DFT results

When HgPbS2 in P4/mmm is calculated with PBE (remark: doubtful: it includes the strain energy of another functional's geometry), the mixing energy relative to PbS and HgS in the Fm3̄m structure is 25.19 meV per atom.